Calculated properties

[DFT-PBE] Ti2AlB6 in R-3m: mean atomic volume = 8.5 Å³ per atom